1. tetragonal AuCsBr3 perovskite, (001) plane strained biaxially by -2.4%, remaining dimensions unchanged: r2SCAN electron effective mass m* 0.12 m_e